{"compound": "orthorhombic SrCd₆Zn₂Ag₂ intermetallic", "space_group": "Amm2", "method": "optB86b-vdW", "D(E) averaged from about 0.4 eV below to about 0.4 eV above EF [states/eV per atom]": 0.387}
{"compound": "hexagonal magnesium hafnium carbide MgHf₂C", "space_group": "P6₃/mmc", "system": "neutral vacant Hf site (VHf), 32-atom host supercell", "method": "optB88-vdW", "D(E) averaged from about 0.4 eV below to about 0.4 eV above EF [states/eV per atom]": 0.674}
{"compound": "tetragonal In₄Sn₅ intermetallic", "space_group": "I4/mmm", "system": "neutral vacant In site (VIn), 27-atom host supercell", "method": "r²SCAN+rVV10", "D(E) averaged from about 0.4 eV below to about 0.4 eV above EF [states/eV per atom]": 0.451}
{"compound": "hexagonal vanadium palladium sulfide VPdS₂", "space_group": "P6̄m2", "method": "GGA-PBEsol", "D(E) averaged from about 0.4 eV below to about 0.4 eV above EF [states/eV per atom]": 0.557}